Calculated properties

Hf3TaS2Te5Se [Pm] | HSE06+D3(BJ) | DOS near E_F (about ±0.4 eV) 0.288 states/eV per atom | Hf3TaS2Se6–Hf3TaS2Te6 mixing energy (P2/m endmembers as reference) 9.948 meV atom⁻¹
MgNiPd3Ag4 [Imm2] | PBEsol | DOS near E_F (about ±0.4 eV) 0.718 states/eV per atom | MgPd4Ag4–MgNi4Ag4 mixing energy (I4/mmm endmembers as reference) 10.18 meV atom⁻¹
In6Ga [C2/m], neutral indium on the gallium site (InGa), 28-atom cell | PBEsol | DOS near E_F (about ±0.4 eV) 0.463 states/eV per atom
Mg3Hf3Zr [P63/m], neutral hafnium self-interstitial (Hf(i)), 28-atom cell | TM | DOS near E_F (about ±0.4 eV) 0.776 states/eV per atom
Ni2AgZnF8 [Cmmm], neutral Ag-on-Ni antisite, 24-atom cell | r²SCAN (remark: not the ground state; doubtful: the average over energy may be far from the value at the Fermi level itself, and can even change the other way) | DOS near E_F (about ±0.4 eV) 0.422 states/eV per atom | spin polarization P close to the Fermi level -29.21 %
ZrTi4 [C2/m], Sc substituting for Ti, 1 in 24 | HSE06 | DOS near E_F (about ±0.4 eV) 1.021 states/eV per atom
Y2Rh3Ge [R-3m], substitutional gallium impurity at the germanium site (GaGe), 1 in 4 | r²SCAN | DOS near E_F (about ±0.4 eV) 0.512 states/eV per atom
CuO [P42/mmc], Pb substituting for Cu, 12.5% Pb | PBEsol | DOS near E_F (about ±0.4 eV) 0.528 states/eV per atom
CuNiIrS4 [Imma], neutral Cu vacancy, 28-atom cell | AM05 | DOS near E_F (about ±0.4 eV) 0.522 states/eV per atom
Au3InSbBi [P21/m] | HSE06 | DOS near E_F (about ±0.4 eV) 0.368 states/eV per atom
InGa5N4As2 [Cm], neutral nitrogen on the arsenic site (NAs) (next to 3 Ga and 1 In), 36-atom cell | HSE12s | DOS near E_F (about ±0.4 eV) 0.026 states/eV per atom
PtAu3 [Pmm2], neutral carbon interstitial defect (C(i)), 32-atom cell | HSE06 | DOS near E_F (about ±0.4 eV) 0.292 states/eV per atom
Co7Pd2Ni [P3m1] | optPBE-vdW | DOS near E_F (about ±0.4 eV) 1.049 states/eV per atom | spin polarization P close to the Fermi level -65.66 % | largest local magnetic moment (spin contribution) 1.787 μB
Co2HfSi2 [Fmmm] | HISS+SOC | DOS near E_F (about ±0.4 eV) 0.263 states/eV per atom
Ta3NbTi2C6 [P3m1], neutral Ti vacancy (site 1 of 2), 48-atom cell | HSE06 | DOS near E_F (about ±0.4 eV) 0.221 states/eV per atom
Sc4AuZn3 [P4/mmm] | r²SCAN | DOS near E_F (about ±0.4 eV) 0.660 states/eV per atom
InAlTe3 [R3m], substitutional gallium impurity at the aluminum site (GaAl), 1 in 7 | r2SCAN+rVV10 | DOS near E_F (about ±0.4 eV) 0.077 states/eV per atom
YIn3N4 [Pm-3m], neutral N vacancy (next to 6 In), 32-atom cell | r²SCAN | DOS near E_F (about ±0.4 eV) 0.161 states/eV per atom
Hf2Zr2NbS10 [P-3m1], neutral sulfur on the zirconium site (SZr), 45-atom cell | SG4 | DOS near E_F (about ±0.4 eV) 0.216 states/eV per atom
SmCu2Si2 [C2/m] | HSE06 | DOS near E_F (about ±0.4 eV) 0.287 states/eV per atom | largest local magnetic moment (spin contribution) 5.134 μB
Zr4CN3 [P-1], substitutional phosphorus impurity at the carbon site (PC), 1 in 4 | r2SCAN+rVV10 | DOS near E_F (about ±0.4 eV) 0.299 states/eV per atom
WRuNi2 [I-4m2] | r²SCAN | DOS near E_F (about ±0.4 eV) 0.908 states/eV per atom
Ca2PdAu [P4/mmm] | HSE06 | DOS near E_F (about ±0.4 eV) 0.367 states/eV per atom
Ba3MgY3Se8 [R-3m] | PBEsol | DOS near E_F (about ±0.4 eV) 0.210 states/eV per atom